DFT results

Task: estimate the r2SCAN result for Mo2Fe3Ge (space group R-3m).
Answer: Fermi-level density of states 0.51 per eV per atom

Q: What does r²SCAN+rVV10 give for CsEuPSe4 (space group P21/m)?
A: The formation energy relative to the convex hull is 0.0 meV/atom, the atomization energy per atom is 3.70 eV atom⁻¹ and the density ρ is 4.89 g/cm3.

Q: What does r2SCAN give for HfCuAu (space group P4/mmm)?
A: The interband contribution to ε2 at 0.5 eV is 31, the interband contribution to ε2 at 0.75 eV is 30, the interband contribution to ε2 at 1 eV is 34, the interband contribution to ε2 at 1.25 eV is 25, the interband contribution to ε2 at 1.5 eV is 20 and the interband contribution to ε2 at 2 eV is 21.

Task: estimate the r2SCAN result for VFe8 (space group I4/mmm).
Answer: mean atoms-in-molecules (AIM) charge on V 0.83 e and mean atoms-in-molecules (AIM) charge on Fe -0.10 e

Task: estimate the r²SCAN+U shifted to the HSE06 gap result for NaMnFe2(PO4)3 (space group C2/c).
Answer: long-wavelength index of refraction 1.80, optical permittivity ε_opt 3.23, 589 nm refractive index 1.86, Δn (long-wavelength limit) 0.072, birefringence (λ = 589 nm) 0.113 and threshold energy for direct absorption of 1 per micrometer 2.76 eV
When it is measured, the refractive index is 1.835 (alluaudite, at 589 nm, greatest principal value, natural sample, Fe/Mn = 2.29).

Task: estimate the r²SCAN+rVV10 result for C16H14S4 (space group P21/c).
Answer: me* 2.20 m0

Q: What does r2SCAN give for L12 Cu3Al (space group Pm-3m)?
A: The unscreened plasma energy of the conduction electrons is 9.02 eV, the plasmonic figure of merit −ε′/ε″ at 633 nm is 5.2, the total solar absorptance of an opaque surface is 21 %, the light transmittance τv of a 10 nm layer is 54 % and the absorptive part ε2 of the interband dielectric function averaged from 800 to 2500 nm is 3.3.

Task: estimate the r²SCAN+rVV10 result for La4GeSbTe2 (space group P2/m).
Answer: interband contribution to ε2 at 3 eV 8.3 and interband contribution to ε2 at 5 eV 9.4

Task: estimate the r2SCAN result for Sr2VN3 (space group Cmce).
Answer: principal EFG component Vzz at the V site 3.35 ×10²¹ V/m², vanadium electric field gradient (EFG) asymmetry parameter 0.47, V NQCC (absolute value) 4.21 MHz and position of the highest-frequency peak in the vanadium NQR spectrum 0.881 MHz

Task: estimate the r2SCAN result for ScRu2Ga2 (space group P4/mbm).
Answer: V/N 15.1 Å³ per atom

Q: What does r²SCAN+rVV10 give for C14H8N2O8 (space group Aea2)?
A: The C 2p orbital occupancy per atom is 2.5, the band center ε_2p − E_VBM of occupied C states is -5.08 eV, the H 1s orbital occupancy per atom is 0.6, the band center ε_1s − E_VBM of occupied H states is -6.51 eV, the O 2p orbital occupancy per atom is 4.7 and the band center ε_2p − E_VBM of occupied O states is -3.60 eV.

Task: estimate the HSE06 result for MgMnP4O12 (space group C2/c).
Answer: computed Eg^dir 5.84 eV

Q: What does r²SCAN shifted to the HSE06 gap give for LiBa4Mo2N7 (space group P2/c)?
A: The n (λ = 589 nm, E at 7° to c) is 2.55, the refractive index at 589 nm for light polarized along b is 2.62 and the n(589 nm) nearly ⊥ bc is 2.66.

Task: estimate the r2SCAN result for Y3ZnIn3Ge2 (space group P-62m).
Answer: Zn–In nearest-neighbor distance 2.80 Å, In–Ge nearest-neighbor distance 2.85 Å and Y–Zn nearest-neighbor distance 2.98 Å

Q: What does r²SCAN+rVV10 give for Au2InSnBi (space group C2/m)?
A: The lightness in the CIE L*a*b* color space is 87, the color coordinate a* is 0.00, the CIELAB b* (+ yellow, − blue) is 1 and the CIE 1976 a,b chroma is 1.

Q: What does r²SCAN + spin-orbit coupling give for InGaF4 (space group C2/m)?
A: The r2SCAN+SOC band gap is 2.85 eV.